ZrTiSeS5 [Pm] / PET-OMAD-S+D3(BJ) (machine-learned potential) / volume: 18.4 Å³ per atom
HgSe (mercury(II) selenide) [P3221], (10-10) surface, thickness t = 8.7 Å / GGA-PBEsol / electron affinity: 4.55 eV